## rhombohedral Y2Co3Si(11-23) slab [R-3m, #166]
r²SCAN results
surface energy: 1.4 J/m2

## monoclinic Tb2Pt9Ge3(20-1) slab [C2/c, #15]
r²SCAN results
surface energy: 1.5 J/m2

## monoclinic Ti5Bi(001) slab [P2_1/m, #11]
r2SCAN+rVV10 results
surface energy: 1.5 J/m2

## Sr2Cr3As2O2 [I4/mmm], (106) surface
r2SCAN+rVV10 results
remark: perhaps lowered by a distortion
surface energy: 1.3 J/m2

## hexagonal zirconium mononitride (ZrN) [P6_3/mmc, #194], (10-12) surface plane
r²SCAN results
surface energy: 2.1 J/m2

## monoclinic Y2GaSi(10-1) slab [P2_1/m, #11]
r²SCAN results
surface energy: 1.0 J/m2

## monoclinic AgIrTe4(100) slab [P2/m, #10]
r2SCAN+rVV10 results
surface energy: 0.5 J/m2

## trigonal BiAlTeO6(0001) slab [P-31c, #163]
r2SCAN+rVV10 results
remark: may be polar
surface energy: 2.5 J/m2